- ZnCd₃S₂Se₂ in P3m1, No. 156, Ga atom occupying a Zn lattice site, 1 in 4: PBEsol substitution energy E_sub 0.8 eV
- ZnCu₇ in P2/m, No. 10, Fe atom occupying a Cu lattice site (site 1 of 5), 1 in 28: MACE-MPA-0 (machine-learned potential) substitution energy E_sub 0.7 eV